Computed values

r2SCAN meta-GGA gives ruthenium monosilicide (RuSi) (space group Pm$\bar{3}$m, no. 221) (stretched along [100] with all other stress components relaxed to a constant 2 GPa hydrostatic tension, stress and strain in excess of their hydrostatic values) (remark: past the first instability in r2SCAN) a shortest Ru-Ru distance (among the unstrained crystal's neighbours, at the highest stress) of 2.84 Å, a longest Ru-Ru distance (among the unstrained crystal's neighbours, at the highest stress) of 3.24 Å, a shortest Si-Si distance (among the unstrained crystal's neighbours, at the highest stress) of 2.84 Å, a longest Si-Si distance (among the unstrained crystal's neighbours, at the highest stress) of 3.24 Å, a shortest Ru-Si distance (among the unstrained crystal's neighbours, at the highest stress) of 2.58 Å and a longest Ru-Si distance (among the unstrained crystal's neighbours, at the highest stress) of 2.58 Å.